crystal  symmetry  method  low-frequency dielectric constant
Cs4 In2 S5  P-1, No. 2  r2SCAN and r2SCAN+rVV10  9